crystal	space group	theory	remark	E_f [eV per atom]
ordered ReSe1.5Te0.5	No. 156	r²SCAN+rVV10	doubtful: it includes the strain energy of another functional's geometry	0.0
ordered AlAs0.5Sb0.5	No. 160	PBEsol+D3(BJ)	doubtful: it includes the strain energy of another functional's geometry	-0.1
Hf3SnO8	No. 123	r2SCAN	-	-3.2
Ta2Nb4C3N3	P3m1	vdW-DF	-	-1.0